Computed values

Q: What does r2SCANh give for ScInSi2O7 in C2?
A: The calculated band gap is 5.22 eV.